First-principles data

When H interstitial near the amorphous HfO₂/amorphous Al₂O₃ interface (1.9 Å inside a-Al₂O₃ from interface 1, coordinated by 1 O (q = +1) or 2 Al (q = -1)) is calculated with HSE (remark: one site in one model; the H stays a proton, with its electrons on the stack's own atoms; this method missed its lab check), the isotropic 27Al hyperfine splitting constant of the atom bearing the most spin density, in the 0 charge state is 568.8 MHz.
When an O vacancy near the interface of an amorphous Al₂O₃ layer on a MoS₂ monolayer (5.3 Å from interface 2 in a-Al₂O₃, coordinated by 3 Al) is calculated with HSE06+D3(BJ) (remark: one site in one model; this method missed its lab check), the isotropic 27Al hyperfine splitting constant of the atom bearing the most spin density, in the +1 charge state is 184.6 MHz.